Calculated properties

| Compound | Space group | Method | Remark | Result | experimental value |
|---|---|---|---|---|---|
| LuAsO$_{3}$ | #62 | r2SCAN+rVV10 | - | E$_{form}$ -2.61 eV per atom | - |
| Bi$_{2}$VTe$_{4}$ (bismuth vanadium telluride) | #166 | r2SCAN+rVV10 | - | density 7.35 g/cm3; formation energy ΔE$_{cp}$ relative to the most competing phases 38 meV per atom; cohesive energy (E$_{coh}$) 3.20 eV per atom | - |
| SrTaO2N | P4/mbm | r²SCAN | - | volume 13.0 A^3/atom | - |
| Y2ZrO5 | C2/c | r²SCAN | - | magnetization M 0.00 μB per atom | - |
| LiSrNbS4 | I-4 | r2SCANh | - | volume 24.9 A^3/atom | - |
| CrMoO4 | I41md | r²SCAN | - | magnetization M 0.67 μB per atom | - |
| FePO$_{4}$-II | - | r²SCAN | - | density 3.86 g/cm3; formation energy ΔE$_{cp}$ relative to the most competing phases 12 meV per atom; cohesive energy (E$_{coh}$) 5.34 eV per atom | density = 3.84 g/cm³ (ε, metastable high-pressure polymorph) |
| Li2PdO3 | C2/m | GGA-PBE | - | density 4.99 g/cm3; formation energy ΔE$_{cp}$ relative to the most competing phases -114 meV per atom; cohesive energy (E$_{coh}$) 4.01 eV per atom | - |
| Ra$_{2}$TiO$_{4}$ (radium titanium oxide) | #12 | r²SCAN | - | magnetization M 0.00 μB per atom | - |
| YBiO4 | P2/c | r²SCAN | - | density 7.62 g/cm3; formation energy ΔE$_{cp}$ relative to the most competing phases -8 meV per atom; cohesive energy (E$_{coh}$) 5.17 eV per atom | - |
| MoMnAs$_{2}$ (molybdenum manganese arsenide) | #194 | r²SCAN | - | magnetization M 0.00 μB per atom | - |
| RbSbOF$_{4}$ | #74 | r²SCAN | - | magnetization M 0.00 μB per atom | - |
| IrOF$_{4}$ | #15 | r2SCAN+rVV10 | - | maximum local moment m$_{max}$ 0.97 Bohr magnetons; saturation magnetisation μ_0M_s 0.00 T; ferromagnetic stabilization energy relative to the lowest competing magnetic order -103 meV per magnetic atom | - |
| AgCo2SeCl3 | P-4m2 | r²SCAN | - | maximum local moment m$_{max}$ 2.34 Bohr magnetons; saturation magnetisation μ_0M_s 0.00 T; magnitude of the spin polarisation P at the Fermi energy 0.0 %; ferromagnetic stabilization energy relative to the lowest competing magnetic order -91 meV per magnetic atom | - |
| KBi$_{2}$CuS$_{4}$ (potassium bismuth copper sulfide) | #36 | HSE | - | computed smallest valence-to-conduction band separation at the same k-point 1.41 eV | - |
| LiYTe$_{2}$ (lithium yttrium telluride) | #164 | HSE | - | computed smallest valence-to-conduction band separation at the same k-point 1.78 eV | - |
| CuNbBr4Cl2 | P1 | r2SCAN+D4 | - | volume 27.6 A^3/atom | - |
| baddeleyite-type ScOF | - | HSE | - | computed smallest valence-to-conduction band separation at the same k-point 6.59 eV; density 3.86 g/cm3; formation energy ΔE$_{cp}$ relative to the most competing phases -11 meV per atom | - |
| In$_{2}$GeP$_{2}$ | #44 | r²SCAN | - | E$_{form}$ -0.26 eV per atom | - |
| Pb$_{3}$(AsO$_{4}$)$_{2}$ | #5 | r²SCAN | - | magnetization M 0.00 μB per atom | - |
| Cs-Au-Hg compound CsAuHg | #44 | r²SCAN | - | E$_{form}$ -0.26 eV per atom | - |
| Cs3NiO2(O2)2 | P-1 | r2SCAN+U | - | ferromagnetic stabilization energy relative to the lowest competing magnetic order 8 meV per magnetic atom | - |
| GdCCl | C2/m | r2SCAN+rVV10 | - | maximum local moment m$_{max}$ 6.89 Bohr magnetons; saturation magnetisation μ_0M_s 0.00 T; magnitude of the spin polarisation P at the Fermi energy 0.0 %; ferromagnetic stabilization energy relative to the lowest competing magnetic order -12 meV per magnetic atom | - |
| Ra$_{3}$Pr$_{4}$O$_{9}$ (radium praseodymium oxide) | #146 | HSE | 4f levels left out | computed E$_{g}$ 4.23 eV | - |
| antiperovskite Co$_{4}$N | - | r²SCAN | - | magnetization M 1.37 μB per atom | - |
| Nd3Tl5 | Cmcm | GGA-PBE | - | volume 29.1 A^3/atom | - |
| Pb$_{3}$S$_{2}$I$_{2}$ | #12 | HSEsol | - | computed E$_{g}$ 1.85 eV | - |
| Li$_{2}$MnTeO$_{6}$ | #34 | GGA-PBE | - | density 4.72 g/cm3; formation energy ΔE$_{cp}$ relative to the most competing phases -13 meV per atom; cohesive energy (E$_{coh}$) 4.41 eV per atom | - |
| alpha-GeSe | Pnma | rev-vdW-DF2 | - | magnetization M 0.00 μB per atom | - |
| Hf-Pt-Ga compound HfPtGa | #194 | r²SCAN | - | magnetization M 0.00 μB per atom | - |
| Sr$_{3}$TeS$_{2}$ | #164 | HSE | - | computed E$_{g}$ 2.17 eV | - |
| CsMnO$_{2}$ (cesium manganese oxide) | #63 | r2SCAN+rVV10 | - | E$_{form}$ -1.95 eV per atom | - |